Computed values

- Ga2AlP2As (I-4m2): BLYP orientationally averaged effective hole mass (harmonic average) 0.221 m_0
- BaMgN12 (F222): HSE (remark: doubtful) orientationally averaged effective hole mass (harmonic average) 2.006 m_0
- Y2VPO8 (I-4m2): WC orientationally averaged effective hole mass (harmonic average) 3.944 m_0
- KLaHf2O6 (P4/mmm): r²SCAN (remark: doubtful: two programs disagree under PBEsol) orientationally averaged effective hole mass (harmonic average) 1.331 m_0
- RhClIBr (C2): rVV10 (remark: doubtful) orientationally averaged effective hole mass (harmonic average) 3.132 m_0
- potassium lithium zirconium telluride K2Li2ZrTe4 (C222): HLE17 orientationally averaged effective hole mass (harmonic average) 0.869 m_0
- MgCd2ZnTe4 (Pmm2): WC orientationally averaged effective hole mass (harmonic average) 0.242 m_0, ΔH_mix relative to Cd3ZnTe4 (Pmm2) and Mg3ZnTe4 (Pmm2) -1.136 meV atom⁻¹
- In2Ga3As3P2 (R3m): r²SCAN orientationally averaged effective hole mass (harmonic average) 0.143 m_0
- ordered Sn0.75Si0.25O2 (R-3): HLE17 (remark: doubtful) orientationally averaged effective hole mass (harmonic average) 2.990 m_0
- actinium indium selenide AcInSe2 (P2_1/m): GGA-PBEsol orientationally averaged effective hole mass (harmonic average) 1.570 m_0, Hill shear modulus 30.01 GPa, E_VRH 76.17 GPa, Poisson's ratio (Hill) 0.269, polycrystalline longitudinal sound velocity 3.562 km s⁻¹
- Rb2PoBr6 (I4/m): GGA-PBEsol orientationally averaged effective hole mass (harmonic average) 1.425 m_0, Hill shear modulus 4.00 GPa, E_VRH 10.70 GPa, C11 18.54 GPa, C12 5.28 GPa
- Cs2SrI3Cl (Immm): HLE17 (remark: doubtful) orientationally averaged effective hole mass (harmonic average) 2.840 m_0
- SrTiF6 (R-3m): LDA orientationally averaged effective hole mass (harmonic average) 2.582 m_0
- ZrSn3S6Se2 (R-3m): r²SCAN (remark: doubtful) orientationally averaged effective hole mass (harmonic average) 1.247 m_0
- Al5P2AsBi2 (I-4m2): r²SCAN orientationally averaged effective hole mass (harmonic average) 0.358 m_0
- K2MnF2Cl4 (I4/mmm): rMS-RPBEl (remark: doubtful) orientationally averaged effective hole mass (harmonic average) 2.030 m_0
- titanium tin platinum sulfide Ti2Sn2PtS10 (P-3m1): rev-vdW-DF2 (remark: doubtful: the gap is so narrow that the bands may be inverted) orientationally averaged effective hole mass (harmonic average) 1.236 m_0
- LiAgTe (Cmme): GGA-PBEsol orientationally averaged effective hole mass (harmonic average) 0.490 m_0
- CsKBrI (R3m): PBEsol+SOC (remark: doubtful) orientationally averaged effective hole mass (harmonic average) 1.381 m_0
- ScGaAlN3 (Imm2): r²SCAN orientationally averaged effective hole mass (harmonic average) 0.516 m_0
- barium magnesium oxide BaMg3O4 (Cmmm): vdW-DF-cx orientationally averaged effective hole mass (harmonic average) 1.045 m_0
- lithium calcium thorium telluride Li2CaThTe4 (P2/m): r²SCAN orientationally averaged effective hole mass (harmonic average) 0.754 m_0
- InGa2B2P5 (R3m): r²SCAN orientationally averaged effective hole mass (harmonic average) 0.328 m_0
- rubidium indium lutetium sulfide Rb2InLuS4 (P2/m): GGA-PBEsol orientationally averaged effective hole mass (harmonic average) 0.530 m_0, Hill shear modulus 26.17 GPa, E_VRH 66.35 GPa, Poisson's ratio (Hill) 0.268, polycrystalline longitudinal sound velocity 4.120 km s⁻¹